According to r2SCAN + spin-orbit coupling, holes in monoclinic As2 S1 Se2 (C2/m, no. 12) (remark: The undoped crystal's own electrons and holes change the coefficient by 10 μV/K or more up to 10¹⁹ per cm³ at 900 K, and the second set's often at heavier doping and lower temperature too. Those values hang on the gap, and on giving electrons and holes the same relaxation time. r2SCAN usually makes a gap too narrow. HSE06 gives these bands a gap of 1.18 eV) has a Seebeck coefficient (1e+18 cm⁻³ doping, 300 K) of 546 μV/K, a Seebeck coefficient (1e+19 cm⁻³ doping, 300 K) of 351 μV/K, a Seebeck coefficient (1e+20 cm⁻³ doping, 300 K) of 177 μV/K and a Seebeck coefficient (1e+21 cm⁻³ doping, 300 K) of 54 μV/K.

At the r2SCAN+U level, tetragonal Ge1 Ni1 O4 Zn1 (P4122, no. 91) (at 600 K) shows a lattice thermal conductivity along the a axis of 9.2 W/mK, a κ_L along b of 9.2 W/mK and a κ_L,c of 9.9 W/mK.